DFT results

DD-PBE0 on r2SCAN geometries run on an extra Y atom in amorphous AlN, charge +3, Fermi level at mid-gap, mean over cells' lowest sites (remark: not checked against measurements; a learned potential made the glass) finished: solution energy referenced to the isolated Y atom = -4.41 eV
optB88-vdW//rev-vdW-DF2 run on reaction Mo((CH3)3CN)2Cl2* + Al* → Mo((CH3)3CN)2Cl* + AlCl* on Mo(110) precovered with 14.3 Al per nm², surface cell area 1.75 nm² (remark: the same calculation in rev-vdW-DF2 missed its lab check on clean surfaces' barriers; the clean surface was searched harder than the layer; the clean surface's cell may differ in width; the clean surface's value is doubtful) finished: ETS(covered) − ETS(clean), both relative to the gas phase = 3.06 eV
DFT (r2SCAN) run on 4H-SiC (P63mc), vanadium (V, which isn't a vacancy) on Si's site next to a vacancy of Si, on the hexagonal site of Si and the quasi-cubic site of Si, net spin 1 μB at charge -2 and 0 μB at charge -3 (remark: the spin is unsure; may be a broken-symmetry spin state; this method missed its lab check) finished: (3-/2-) thermodynamic transition level above the valence band edge = 2.47 eV, (3-/2-) thermodynamic transition level below the conduction band edge = 0.14 eV
r2SCAN on r2SCAN+rVV10 geometries run on ZrO2(001) (monoclinic, clean surface), C atom (in CH3O; bonded to 3 H and O) of reacted MeOH (split into CH3O (on Zr) and H (on O)), adsorption density 0.93 nm⁻² (remark: the surface is metastable, as it has a lower form; other products may be lower) finished: ground-state partial charge on C from Bader analysis = 0.52 e, Q_Bader of C (final state, incl. core-hole charge) = -0.55 e, number of electrons gained by the adsorbate on core-hole formation from Bader analysis, which overestimates the charge transfer = 0.19